{"formula": "MgAg2SiSSe3", "sg": "Cm", "case": "(010) surface, 8.1 Å film", "xc": "HSE06", "surface energy [J/m²]": 0.39}
{"formula": "CsZnAs", "sg": "#12", "case": "(010) facet, 8.3 Å thick layer", "xc": "LDA+U", "remark": "doubtful: it includes the strain energy of another functional's geometry", "surface energy [J/m²]": 0.49}
{"formula": "Cd5S3SeTe", "sg": "Imm2", "case": "(100) surface, 4.3 Å film", "xc": "HSE06", "surface energy [J/m²]": 0.26}
{"formula": "Mn2Fe3Pd3Ni2", "sg": "#99", "case": "(110) facet, 5.7 Å thick layer", "xc": "r2SCAN", "remark": "not the ground state", "surface energy [J/m²]": 1.76}
{"formula": "La3RhAl3Ge2", "sg": "P-62m", "case": "(10-10) surface, 12.5 Å film", "xc": "PET-OMat-S (machine-learned potential)", "surface energy [J/m²]": 0.83}
{"formula": "PtNiAl2", "sg": "Fm-3m", "case": "(110) surface, 6.3 Å film", "xc": "EAM (force field)", "surface energy [J/m²]": 1.41}
{"formula": "Hf2Ru6C", "sg": "#225", "case": "(111) facet, 13.7 Å thick layer", "xc": "r2SCAN", "surface energy [J/m²]": 2.70}
{"formula": "MoAl", "sg": "#227", "case": "(001) facet, 6.2 Å thick layer", "xc": "PET-MAD-S 1.6 (machine-learned potential)", "surface energy [J/m²]": 2.48}
{"formula": "TaCoCuAl", "sg": "F-43m", "case": "(110) surface, 10.5 Å film", "xc": "WC", "remark": "doubtful: it includes the strain energy of another functional's geometry", "surface energy [J/m²]": 2.51}
{"formula": "CdSn3Se4", "sg": "#123", "case": "(110) facet, 8.8 Å thick layer", "xc": "PET-MAD-S 1.6 (machine-learned potential)", "surface energy [J/m²]": 0.28}
{"formula": "MnCo4", "sg": "#87", "case": "(110) facet, 11.6 Å thick layer", "xc": "BEEF-vdW", "remark": "doubtful: it includes the strain energy of another functional's geometry", "surface energy [J/m²]": 2.40}
{"formula": "SrCuGaN", "sg": "#129", "case": "(100) facet, 3.7 Å thick layer", "xc": "PBEsol", "surface energy [J/m²]": 0.94}
{"formula": "Ta4Nb3", "sg": "#166", "case": "(0001) facet, 19.8 Å thick layer", "xc": "HSE06", "remark": "doubtful: it includes the strain energy of another functional's geometry", "surface energy [J/m²]": 2.86}
{"formula": "TiNb3CN3", "sg": "R3m", "case": "(11-20) surface, 7.7 Å film", "xc": "r2SCAN", "remark": "doubtful: it includes the strain energy of another functional's geometry", "surface energy [J/m²]": 2.63}
{"formula": "LiBeN", "sg": "#14", "case": "(001) facet, 4.7 Å thick layer", "xc": "N12", "surface energy [J/m²]": 2.50}
{"formula": "Pd5CuIn4", "sg": "#123", "case": "(110) facet, 4.5 Å thick layer", "xc": "r2SCAN", "surface energy [J/m²]": 0.98}
{"formula": "SrNiCu2", "sg": "#166", "case": "(11-20) facet, 4.1 Å thick layer", "xc": "HSE06", "remark": "doubtful: it includes the strain energy of another functional's geometry", "surface energy [J/m²]": 1.00}
{"formula": "MgScCu2Ga2", "sg": "P-3m1", "case": "(11-20) surface, 6.4 Å film", "xc": "HSE06", "remark": "doubtful: it includes the strain energy of another functional's geometry", "surface energy [J/m²]": 1.44}
{"formula": "AgBSe2", "sg": "#122", "case": "(110) facet, 6.0 Å thick layer", "xc": "vdW-DF-C09", "remark": "doubtful: it includes the strain energy of another functional's geometry", "surface energy [J/m²]": 0.45}
{"formula": "HgAs2", "sg": "#164", "case": "(11-20) facet, 7.4 Å thick layer", "xc": "PBEsol", "surface energy [J/m²]": 0.32}
{"formula": "CsCrSe2", "sg": "R-3m", "case": "(11-20) surface, 3.9 Å film", "xc": "HISS", "remark": "doubtful: it includes the strain energy of another functional's geometry", "surface energy [J/m²]": 0.27}
{"formula": "Lu4Hf3O12", "sg": "#2", "case": "(110) facet, 7.8 Å thick layer", "xc": "r2SCAN", "surface energy [J/m²]": 1.39}
{"formula": "Rh5Co", "sg": "#164", "case": "(10-10) facet, 6.9 Å thick layer", "xc": "HSE06", "remark": "doubtful: it includes the strain energy of another functional's geometry", "surface energy [J/m²]": 2.10}
{"formula": "Pd2In", "sg": "Pnma", "case": "(100) surface, 11.3 Å film", "xc": "WC", "remark": "doubtful: it includes the strain energy of another functional's geometry", "surface energy [J/m²]": 1.42}
{"formula": "Pt4NiAg", "sg": "#123", "case": "(110) facet, 7.8 Å thick layer", "xc": "HSE06", "remark": "doubtful: it includes the strain energy of another functional's geometry", "surface energy [J/m²]": 1.74}
{"formula": "Ta3NbC", "sg": "C2/m", "case": "(110) surface, 9.4 Å film", "xc": "r2SCAN", "surface energy [J/m²]": 3.27}
{"formula": "Hf4IrAu", "sg": "P4/mmm", "case": "(110) surface, 6.8 Å film", "xc": "r2SCAN+D3(BJ)", "remark": "doubtful: it includes the strain energy of another functional's geometry", "surface energy [J/m²]": 2.29}
{"formula": "CrRh5", "sg": "#189", "case": "(10-10) facet, 12.0 Å thick layer", "xc": "PBEsol", "surface energy [J/m²]": 3.11}
{"formula": "In5P2AsSb2", "sg": "#44", "case": "(100) facet, 4.4 Å thick layer", "xc": "r2SCAN+SOC", "remark": "doubtful: it includes the strain energy of another functional's geometry", "surface energy [J/m²]": 0.44}
{"formula": "In2GaAl2Sb5", "sg": "#119", "case": "(100) facet, 4.5 Å thick layer", "xc": "r2SCAN", "surface energy [J/m²]": 0.45}
{"formula": "Ti4Mo", "sg": "#11", "case": "(100) facet, 8.9 Å thick layer", "xc": "HSE06", "remark": "doubtful: it includes the strain energy of another functional's geometry", "surface energy [J/m²]": 2.25}
{"formula": "Ti3Ni2", "sg": "#123", "case": "(110) facet, 4.2 Å thick layer", "xc": "r2SCAN", "surface energy [J/m²]": 1.76}